Simulation summary

hexagonal Y2AuCuSi2 (yttrium gold copper silicide) (P-6m2), neutral point defect Va_Au, pure-element reservoirs, 24-atom supercell by TM (remark: doubtful: it includes the strain energy of another functional's geometry) => E_form 1.80 eV
cubic titanium orthosilicate (F-43m), neutral point defect Va_Si, pure-element reservoirs, 24-atom supercell by GGA-PBEsol => E_form 16.76 eV
monoclinic SrAg2RhF8 (strontium silver rhodium fluoride) (P2/m), neutral point defect Va_Ag, pure-element reservoirs, 36-atom supercell by HSE06 hybrid DFT (remark: doubtful: it includes the strain energy of another functional's geometry) => E_form 1.27 eV
CaMgAl (C2/m), neutral Mg-on-Al antisite, 36-atom cell, from the pure elements by HSE06 hybrid DFT (remark: doubtful: it includes the strain energy of another functional's geometry) => E_form 0.37 eV
orthorhombic Ti4ZnN2 (titanium zinc nitride) (Cmcm), neutral point defect Ti_Zn, pure-element reservoirs, 42-atom supercell by SevenNet-l3i5 (machine-learned potential) => E_form 1.40 eV
tetragonal Al3 As2 Ga3 P4 (P-4m2), neutral point defect Cu_i, pure-element reservoirs, 24-atom supercell by r2SCAN meta-GGA => E_form 2.11 eV
trigonal In8 S1 Se7 (P3m1), neutral point defect F_i, pure-element reservoirs, 48-atom supercell by DFT-LDA (remark: doubtful: it includes the strain energy of another functional's geometry) => E_form -2.64 eV
tetragonal RbO8 (rubidium oxide) (P4/mmm), neutral point defect Rb_i, 36-site supercell, μ_Rb at the Rb-rich limit by PET-OMAD-S (machine-learned potential) (remark: doubtful: it includes the strain energy of another functional's geometry) => E_form -1.44 eV